{"compound": "hexagonal HfN", "space_group": "P63/mmc", "method": "r2SCAN", "real dielectric function ε_1(633 nm)": 2.1, "imaginary relative permittivity (2nk) at 633 nm": 4.5}